Compound, Symmetry, Case, Method, Remark, Result
CaO₃Tl, "Pm3̄m, No. 221", -, MACE-MPA-0 (machine-learned potential), without LO-TO splitting, highest zone-center phonon frequency 632 cm⁻¹
Fe₆IrV, "P4/mmm, No. 123", -, OFR2, doubtful, density of states within about 0.2 eV of the Fermi level 0.675 states/eV per atom; spin polarisation near the Fermi level -4.98 %; largest spin moment on one atom 2.613 μB
NbReS₈Zr₂, "Imm2, No. 44", -, r2SCAN+D3(BJ), -, density of states within about 0.4 eV of the Fermi level 0.303 states/eV per atom
CHf₃N₂Nb, "Imm2, No. 44", under uniaxial strain of +0.5% in the [001] direction, optB88-vdW, -, density of states within about 0.2 eV of the Fermi level 0.444 states/eV per atom